DFT results

amorphous InGaZnO4 containing an O_i defect (at a site where it rests at charge 0 as a peroxide ion, with O bonded to Ga at 1.88 Å, Zn at 1.98 Å, and O bonded to Zn at 2.02 Å, In at 2.45 Å, Fermi level at the conduction band minimum, against ½O2) was studied in DD-PBE0 (remark: a learned potential made the glass; not checked against measurements, and a related check on crystals missed; a single hole may be bound too weakly; one site in one model; includes a lasting rearrangement of the glass), where its E_f (q = -1) equals -0.37 eV.